DFT results

fluorine-terminated m-HfO₂(001) with a bridging F density of 7.6 nm⁻², surface Hf atom (bonded to 4 O and 2 F, and to O of the adsorbate; 1.0 Å below the adsorbate-free surface's top heavy atom) beside intact adsorbed HCOOH, coverage 0.95 × 10¹⁴ cm⁻²
functional: PBEsol ΔSCF on r²SCAN+rVV10 geometries
remark: its lab check passed, but had no case like this; one of several forms of this termination; the surface is metastable, as it has a lower form; its calibration, in a metal, may not carry over; less sure for a transition metal in a compound
Hf 4f7/2 core-level binding energy (CLBE, from the surface's pre-adsorption vacuum level, aligned to one measured peak): 22.48 eV